Simulation summary

compound, space group, system, theory, density of states within about 0.2 eV of the Fermi energy [states/eV per atom]
D019 Ti3Sn, P63/mmc, "(0001) surface, 7.0 Å film", DFT-LDA, 1.960